Simulation summary

According to LDA, Pt4AlGa3 (Im-3m) (remark: doubtful: it includes the strain energy of another functional's geometry) has a mixing energy relative to PtAl and PtGa in the Pm-3m structure of 10.09 meV/atom.